Calculated properties

Task: estimate the optB88-vdW//r2SCAN+rVV10 result for the reaction [C5H7O2]* + HfCl4 → Cl* + [C5H7O2]HfCl3* at a full inhibitor layer of acetylacetone (enol) (bound by Hacac → C5H7O2* + ½ H2; 3.4 per nm²), less one molecule per cell, on bare TiN(100) (1.78 nm² cell) (remark: not checked against measurements; from a constrained structure, not a true saddle; the top may be a constrained point on the way into the layer).
Answer: apparent barrier (transition state vs. separated reactants) -0.64 eV

Task: estimate the ωB97M-V//ωB97X-D3(BJ) result for cleavage of free SnCl2(C2H4)⁺ into SnCl(C2H4) and Cl with the charge retained on the Cl fragment (remark: not checked against measurements).
Answer: ΔE of dissociation at 0 K 7.82 eV

Task: estimate the DFT (r2SCAN) result for monoclinic W2NiP3 in C2/m (crystal structure from r²SCAN, cell edges b, c, a in order of increasing length).
Answer: ⟨vF⟩ 3.64 ×10⁵ m/s

Task: estimate the rev-vdW-DF2 result for the reaction CH3CN* → CH2CN* + H* on Mo(110) (remark: this method missed its lab check).
Answer: barrier height from the adsorbed reactant to the transition state 0.92 eV and saddle-point energy with respect to the gaseous reactant -2.30 eV